Calculations on HfZrCoP (hafnium zirconium cobalt phosphide) (Pm) with DFT-LDA yield an average volume per atom of 15.6 Å^3/atom.